VCu3 (Fm-3m) was studied in PET-OMat-S (machine-learned potential), where its arithmetic mean of the Voigt and Reuss shear moduli equals 51.62 GPa, its aggregate Young's modulus Y (VRH) equals 139.6 GPa, its elastic stiffness constant C11 equals 176.3 GPa, its elastic stiffness constant C12 equals 148.5 GPa, its elastic stiffness constant C44 equals 113.8 GPa and its polycrystalline Poisson's ratio ν (Hill average) equals 0.352. orthorhombic Mo3C2 (Cmcm, orthorhombic) (fixed Fe3C2 cell) was studied in SevenNet-0 (machine-learned potential), where its arithmetic mean of the Voigt and Reuss shear moduli equals 73.39 GPa, its aggregate Young's modulus Y (VRH) equals 210.8 GPa, its polycrystalline Poisson's ratio ν (Hill average) equals 0.436, its polycrystalline longitudinal elastic wave velocity vl equals 7.292 km/s, its transverse elastic wave velocity in the polycrystal equals 2.459 km/s and its Debye temperature from elastic wave velocities equals 407.5 K. Within DFT-r2SCAN, Rb5RhTeO2 (P4/mmm) is found to have an arithmetic mean of the Voigt and Reuss shear moduli of 10.53 GPa, an aggregate Young's modulus Y (VRH) of 27.18 GPa, an elastic stiffness constant C11 of 38.61 GPa, an elastic stiffness constant C12 of 8.19 GPa, an elastic stiffness constant C13 of 13.33 GPa and an elastic stiffness constant C33 of 51.47 GPa. monoclinic MnAu3In (P2_1/m, monoclinic) was studied in SevenNet-0 (machine-learned potential), where its arithmetic mean of the Voigt and Reuss shear moduli equals 9.54 GPa, its aggregate Young's modulus Y (VRH) equals 27.76 GPa, its polycrystalline Poisson's ratio ν (Hill average) equals 0.455, its polycrystalline longitudinal elastic wave velocity vl equals 2.900 km/s, its transverse elastic wave velocity in the polycrystal equals 0.832 km/s and its Debye temperature from elastic wave velocities equals 107.1 K. monoclinic Fe2Pt3Ni3 (Cm, monoclinic) was studied in EAM (force field), where its arithmetic mean of the Voigt and Reuss shear moduli equals 48.91 GPa, its aggregate Young's modulus Y (VRH) equals 134.2 GPa, its polycrystalline Poisson's ratio ν (Hill average) equals 0.372, its polycrystalline longitudinal elastic wave velocity vl equals 4.052 km/s, its transverse elastic wave velocity in the polycrystal equals 1.830 km/s and its Debye temperature from elastic wave velocities equals 265.4 K. Within PET-OMAD-S (machine-learned potential), tetragonal YTiZrIr2 (I-4m2, tetragonal) is found to have an arithmetic mean of the Voigt and Reuss shear moduli of 29.48 GPa, an aggregate Young's modulus Y (VRH) of 82.63 GPa, an elastic stiffness constant C11 of 170.7 GPa, an elastic stiffness constant C12 of 121.6 GPa, an elastic stiffness constant C13 of 120.3 GPa and an elastic stiffness constant C33 of 191.9 GPa. Within PET-OMat-S (machine-learned potential), tetragonal Ti4CoAg3 (P4/mmm, tetragonal) is found to have an arithmetic mean of the Voigt and Reuss shear moduli of 30.54 GPa, an aggregate Young's modulus Y (VRH) of 83.97 GPa, an elastic stiffness constant C11 of 138.8 GPa, an elastic stiffness constant C12 of 91.70 GPa, an elastic stiffness constant C13 of 98.10 GPa and an elastic stiffness constant C33 of 155.9 GPa. Within PET-OMat-S (machine-learned potential), tetragonal Ta4RuFe3 (P4/mmm, tetragonal) is found to have an arithmetic mean of the Voigt and Reuss shear moduli of 67.76 GPa, an aggregate Young's modulus Y (VRH) of 184.2 GPa, an elastic stiffness constant C11 of 310.7 GPa, an elastic stiffness constant C12 of 163.9 GPa, an elastic stiffness constant C13 of 178.7 GPa and an elastic stiffness constant C33 of 301.4 GPa. rhombohedral Al6Ge5 (R-3c, rhombohedral) was studied in MACE-MPA-0 (machine-learned potential), where its arithmetic mean of the Voigt and Reuss shear moduli equals 22.32 GPa, its aggregate Young's modulus Y (VRH) equals 60.66 GPa, its elastic stiffness constant C11 equals 103.0 GPa, its elastic stiffness constant C12 equals 51.08 GPa, its elastic stiffness constant C13 equals 56.59 GPa and its elastic stiffness constant C33 equals 111.3 GPa. Within SevenNet-0 (machine-learned potential), Mg4PdCu3 (P4/mmm) is found to have an arithmetic mean of the Voigt and Reuss shear moduli of 22.31 GPa, an aggregate Young's modulus Y (VRH) of 61.17 GPa, an elastic stiffness constant C11 of 120.6 GPa, an elastic stiffness constant C12 of 40.84 GPa, an elastic stiffness constant C13 of 74.23 GPa and an elastic stiffness constant C33 of 90.84 GPa. Within EAM (force field), TaTiCo3Cu (R3m) is found to have an arithmetic mean of the Voigt and Reuss shear moduli of 68.16 GPa, an aggregate Young's modulus Y (VRH) of 180.7 GPa, an elastic stiffness constant C11 of 271.7 GPa, an elastic stiffness constant C12 of 127.6 GPa, an elastic stiffness constant C13 of 119.0 GPa and an elastic stiffness constant C33 of 275.7 GPa. trigonal In2Ga2AsSb3 (P3m1, trigonal) was studied in DFT-PBEsol, where its arithmetic mean of the Voigt and Reuss shear moduli equals 23.28 GPa, its aggregate Young's modulus Y (VRH) equals 60.07 GPa, its elastic stiffness constant C11 equals 78.27 GPa, its elastic stiffness constant C12 equals 34.59 GPa, its elastic stiffness constant C13 equals 26.15 GPa and its elastic stiffness constant C33 equals 100.2 GPa. Within MACE-MPA-0 (machine-learned potential), orthorhombic NiCuAl (Imma, orthorhombic) is found to have an arithmetic mean of the Voigt and Reuss shear moduli of 62.05 GPa, an aggregate Young's modulus Y (VRH) of 159.2 GPa, a polycrystalline Poisson's ratio ν (Hill average) of 0.283, a polycrystalline longitudinal elastic wave velocity vl of 5.642 km/s, a transverse elastic wave velocity in the polycrystal of 3.103 km/s and a Debye temperature from elastic wave velocities of 440.0 K. Within PET-OMat-S (machine-learned potential), monoclinic Ti3NbMn4 (C2/m, monoclinic) is found to have an arithmetic mean of the Voigt and Reuss shear moduli of 64.29 GPa, an aggregate Young's modulus Y (VRH) of 171.6 GPa, a maximum zone-centre vibrational frequency of the computational cell of 285.6 cm^-1, an energy difference ΔE with respect to the Fmmm ordered configuration of 2.217 meV/atom, a polycrystalline Poisson's ratio ν (Hill average) of 0.335 and a polycrystalline longitudinal elastic wave velocity vl of 6.088 km/s. Within MACE-MPA-0 (machine-learned potential), tetragonal Rb3NbO8 (I-42m, tetragonal) is found to have an arithmetic mean of the Voigt and Reuss shear moduli of 17.75 GPa, an aggregate Young's modulus Y (VRH) of 46.36 GPa, an elastic stiffness constant C11 of 71.94 GPa, an elastic stiffness constant C12 of 28.58 GPa, an elastic stiffness constant C13 of 25.32 GPa and an elastic stiffness constant C33 of 57.90 GPa. Within MACE-MPA-0 (machine-learned potential), monoclinic RhCu5 (P2/m, monoclinic) is found to have an arithmetic mean of the Voigt and Reuss shear moduli of 53.43 GPa, an aggregate Young's modulus Y (VRH) of 143.0 GPa, a polycrystalline Poisson's ratio ν (Hill average) of 0.339, a polycrystalline longitudinal elastic wave velocity vl of 4.850 km/s, a transverse elastic wave velocity in the polycrystal of 2.396 km/s and a Debye temperature from elastic wave velocities of 345.0 K. La2Au6Tl (P-3m1) was studied in PET-MAD-S 1.6 (machine-learned potential), where its arithmetic mean of the Voigt and Reuss shear moduli equals 16.70 GPa, its aggregate Young's modulus Y (VRH) equals 47.01 GPa, its elastic stiffness constant C11 equals 100.8 GPa, its elastic stiffness constant C12 equals 66.16 GPa, its elastic stiffness constant C13 equals 79.02 GPa and its elastic stiffness constant C33 equals 132.4 GPa. Within PET-MAD-S 1.6 (machine-learned potential), Sc3Ti3P2As3Sb (Cm) is found to have an arithmetic mean of the Voigt and Reuss shear moduli of 60.94 GPa, an aggregate Young's modulus Y (VRH) of 150.7 GPa, a polycrystalline Poisson's ratio ν (Hill average) of 0.237, a polycrystalline longitudinal elastic wave velocity vl of 5.938 km/s, a transverse elastic wave velocity in the polycrystal of 3.488 km/s and a Debye temperature from elastic wave velocities of 431.6 K. Within PET-OMAD-S (machine-learned potential), Zr5In2C3 (R-3m) is found to have an arithmetic mean of the Voigt and Reuss shear moduli of 83.49 GPa, an aggregate Young's modulus Y (VRH) of 204.1 GPa, an elastic stiffness constant C11 of 248.4 GPa, an elastic stiffness constant C12 of 70.08 GPa, an elastic stiffness constant C13 of 60.75 GPa and an elastic stiffness constant C33 of 224.2 GPa. rhombohedral Sr3Bi2Se4Te2 (R-3m, rhombohedral) (fixed Sr3Bi2S4Te2 cell) was studied in r2SCAN+D3(BJ), where its arithmetic mean of the Voigt and Reuss shear moduli equals 30.29 GPa, its aggregate Young's modulus Y (VRH) equals 77.17 GPa, its elastic stiffness constant C11 equals 100.1 GPa, its elastic stiffness constant C12 equals 30.91 GPa and its elastic stiffness constant C13 equals 42.88 GPa. trigonal Sn2PtSe6 (P-3m1, trigonal) was studied in r2SCAN+rVV10, where its arithmetic mean of the Voigt and Reuss shear moduli equals 21.63 GPa, its aggregate Young's modulus Y (VRH) equals 54.23 GPa, its elastic stiffness constant C11 equals 129.6 GPa, its elastic stiffness constant C12 equals 37.56 GPa and its elastic stiffness constant C13 equals 17.98 GPa. Within rVV10, monoclinic C20H12F2N4O4 (Cc, monoclinic) is found to have an arithmetic mean of the Voigt and Reuss shear moduli of 5.94 GPa, an aggregate Young's modulus Y (VRH) of 15.71 GPa and a polycrystalline Poisson's ratio ν (Hill average) of 0.323. tetragonal Ti3Ru2Cu (P4/mmm, tetragonal) was studied in PET-MAD-S 1.6 (machine-learned potential), where its arithmetic mean of the Voigt and Reuss shear moduli equals 67.88 GPa, its aggregate Young's modulus Y (VRH) equals 175.1 GPa, its elastic stiffness constant C11 equals 248.7 GPa, its elastic stiffness constant C12 equals 84.49 GPa, its elastic stiffness constant C13 equals 97.38 GPa and its elastic stiffness constant C33 equals 196.8 GPa. Co5Ni3Ru2 (Amm2) was studied in SevenNet-0 (machine-learned potential), where its arithmetic mean of the Voigt and Reuss shear moduli equals 59.24 GPa, its aggregate Young's modulus Y (VRH) equals 161.1 GPa, its polycrystalline Poisson's ratio ν (Hill average) equals 0.359, its polycrystalline longitudinal elastic wave velocity vl equals 5.259 km/s, its transverse elastic wave velocity in the polycrystal equals 2.464 km/s and its Debye temperature from elastic wave velocities equals 366.4 K. Mn2Co3Pt2Ni (I-4m2) was studied in PET-OMat-S (machine-learned potential), where its arithmetic mean of the Voigt and Reuss shear moduli equals 150.3 GPa, its aggregate Young's modulus Y (VRH) equals 370.5 GPa, its elastic stiffness constant C11 equals 342.5 GPa, its elastic stiffness constant C12 equals 165.6 GPa, its elastic stiffness constant C13 equals 173.0 GPa and its elastic stiffness constant C33 equals 372.8 GPa. monoclinic Tl2Te5 (C2/m, monoclinic) was studied in PET-MAD-S 1.6 (machine-learned potential), where its arithmetic mean of the Voigt and Reuss shear moduli equals 7.33 GPa, its aggregate Young's modulus Y (VRH) equals 19.52 GPa, its polycrystalline Poisson's ratio ν (Hill average) equals 0.331, its polycrystalline longitudinal elastic wave velocity vl equals 2.053 km/s, its transverse elastic wave velocity in the polycrystal equals 1.031 km/s and its Debye temperature from elastic wave velocities equals 104.3 K. Within PET-MAD-S 1.6 (machine-learned potential), monoclinic CaPb2Te3 (C2/c, monoclinic) is found to have an arithmetic mean of the Voigt and Reuss shear moduli of 21.28 GPa, an aggregate Young's modulus Y (VRH) of 54.08 GPa, a maximum zone-centre vibrational frequency of the computational cell of 161.1 cm^-1, an energy difference ΔE with respect to the Immm ordered configuration of -0.288 meV/atom, a polycrystalline Poisson's ratio ν (Hill average) of 0.271 and a polycrystalline longitudinal elastic wave velocity vl of 3.161 km/s. tetragonal CoPtNi2Al4 (P4mm, tetragonal) was studied in DFT-PBEsol, where its arithmetic mean of the Voigt and Reuss shear moduli equals 66.47 GPa, its aggregate Young's modulus Y (VRH) equals 177.9 GPa, its elastic stiffness constant C11 equals 215.6 GPa, its elastic stiffness constant C12 equals 161.0 GPa, its elastic stiffness constant C13 equals 167.5 GPa and its elastic stiffness constant C33 equals 228.6 GPa. tetragonal Sc4LiZnGa2 (P4/mmm, tetragonal) was studied in SevenNet-0 (machine-learned potential), where its arithmetic mean of the Voigt and Reuss shear moduli equals 13.38 GPa, its aggregate Young's modulus Y (VRH) equals 37.75 GPa, its elastic stiffness constant C11 equals 95.24 GPa, its elastic stiffness constant C12 equals 48.86 GPa, its elastic stiffness constant C13 equals 67.49 GPa and its elastic stiffness constant C33 equals 78.38 GPa. tetragonal Hf2Zr2O (P4/mmm, tetragonal) was studied in SevenNet-0 (machine-learned potential), where its arithmetic mean of the Voigt and Reuss shear moduli equals 59.22 GPa, its aggregate Young's modulus Y (VRH) equals 156.8 GPa, its elastic stiffness constant C11 equals 248.1 GPa, its elastic stiffness constant C12 equals 106.9 GPa, its elastic stiffness constant C13 equals 105.8 GPa and its elastic stiffness constant C33 equals 205.2 GPa. Within PET-OMAD-S (machine-learned potential), rhombohedral InGa5BAs7 (R3m, rhombohedral) is found to have an arithmetic mean of the Voigt and Reuss shear moduli of 35.73 GPa, an aggregate Young's modulus Y (VRH) of 91.06 GPa, an elastic stiffness constant C11 of 116.4 GPa, an elastic stiffness constant C12 of 43.81 GPa, an elastic stiffness constant C13 of 35.41 GPa and an elastic stiffness constant C33 of 144.7 GPa. tetragonal CuHfN2 (I4_1/amd, tetragonal) was studied in PET-MAD-S 1.6 (machine-learned potential), where its arithmetic mean of the Voigt and Reuss shear moduli equals 96.86 GPa, its aggregate Young's modulus Y (VRH) equals 250.5 GPa, its elastic stiffness constant C11 equals 476.9 GPa, its elastic stiffness constant C12 equals 181.9 GPa, its elastic stiffness constant C13 equals 140.8 GPa and its elastic stiffness constant C33 equals 181.6 GPa.